| formula | symmetry | system | functional | remark | result | experimental value |
|---|---|---|---|---|---|---|
| As1 Ca1 Mg2 P1 | Pnma, no. 62 | - | HSE06 | - | theoretical band gap 2.02 eV | - |
| zinc-blende BP | F-43m | interstitial H | r²SCAN+rVV10, against HSE06's band edges | - | defect donor level below the conduction band edge 0.95 eV; ionisation energy of the defect's deepest level with respect to the closer band edge 0.95 eV; formation energy of H_i⁺ at the VBM 2.34 eV | - |
| Mg3ZnO4 | Pm-3m | (210) surface | r²SCAN+rVV10 | - | surface formation energy 1.88 J/m2 | - |
| Co4 Ge6 Mn1 | I4̄2m, no. 121 | - | r²SCAN | - | elastic shear modulus 72 GPa; E 187 GPa | - |
| Al1 Fe1 Na2 O4 | I4̄, no. 82 | - | r²SCAN+U | - | theoretical density 3.12 g/cc; formation energy with respect to competing phases 41 meV per atom | - |
| CsPaAs2 | P63/mmc | - | r²SCAN | - | theoretical density 6.39 g/cc; formation energy with respect to competing phases -87 meV per atom; E_coh 4.21 eV per atom | - |
| LiNb6O12 | P-1 | - | r²SCAN | - | elastic shear modulus 96 GPa; E 251 GPa | - |
| S1 Se1 Si2 Ti2 | P4mm, no. 99 | - | r²SCAN | - | theoretical density 4.65 g/cc; formation energy with respect to competing phases 40 meV per atom; E_coh 5.02 eV per atom; D(E_F) 0.16 per eV per atom | - |
| Cu4 Rh3 Ru1 Sn8 Zr8 | P4̄, no. 81 | - | r²SCAN | - | volume 20.6 Å³/atom | - |
| As3 Bi2 O12 Sb3 | Pc, no. 7 | - | r²SCAN | - | elastic shear modulus 15 GPa; E 36 GPa | - |
| Cs3W2Si2N8 | P-4m2 | (201) surface | r²SCAN | - | surface formation energy 0.99 J/m2 | - |
| Ga2 S3 | R3̄m, no. 166 | - | rev-vdW-DF2 | - | formation energy -0.58 eV per atom | Ga2 S3 (Cc): formation enthalpy = -516.3 kJ/mol (298 K) |
| Ga12 O17 | P6₃mc, no. 186 | - | r²SCAN | - | theoretical density 5.26 g/cc; formation energy with respect to competing phases 67 meV per atom; E_coh 4.77 eV per atom | - |
| H3 Na1 O4 Si1 | R3̄, no. 148 | - | r²SCAN+rVV10 | - | volume 9.7 Å³/atom | - |
| Ag2 Br2 Cu1 Se1 (051) surface | Imm2, no. 44 | - | r²SCAN | - | surface formation energy 0.16 J/m2 | - |
| Co4 La1 Zn1 | Cmmm, no. 65 | - | r²SCAN | - | maximum local magnetic moment 1.84 μB; volume magnetization μ_0M 0.00 T; abs(P(E_F)) 0.00 %; energy advantage of parallel spin alignment over the best alternative arrangement -6 meV per magnetic atom | - |
| Bi1 La1 O9 W2 | C2/c, no. 15 | - | r²SCAN | - | magnetic moment 0.00 μB per atom | - |
| P32 Pb1 Si8 Sn7 Zn16 | I4̄, no. 82 | - | r²SCANh | - | formation energy -0.33 eV per atom | - |
| B6 Np1 O12 | P1, no. 1 | - | r²SCAN+rVV10 | - | bulk modulus B 51 GPa | - |
| Co1 Cs1 S3 Si1 Zr3 | R3̄m, no. 166 | - | r²SCAN | - | bulk modulus B 90 GPa | - |
| Ac4 Be3 O9 | R32, no. 155 | - | r²SCAN | - | stabilisation energy of the self-trapped hole relative to the delocalised hole 1.39 eV; separation between the STH level and the top of the valence band 2.15 eV; O-site self-trapped hole (STH) level above the valence band edge 2.15 eV | - |
| V6TcRu | I4/mmm | (112) surface | r²SCAN | - | work function Φ 4.03 eV | - |
| Hf2Os4AlSb | P4/mmm | (100) surface | r²SCAN | may be polar | surface formation energy 2.41 J/m2 | - |
| H2 O8 Sb2 Sn1 | C2/m, no. 12 | - | the RPA on parting layers (on PBEsol's orbitals, with r²SCAN+rVV10's spacing and relaxation) | - | RPA interlayer binding energy 48.4 meV/Å^2 | - |